Computed values

crystal; case; method; surface energy of the lowest termination of (100) at the C-rich limit [J/m²]; work function of the lowest termination of (100) at the C-rich limit [eV]
Hf3AlC2 MAX phase; face: (1 0 0), rich: C; r²SCAN; 2.03; 3.90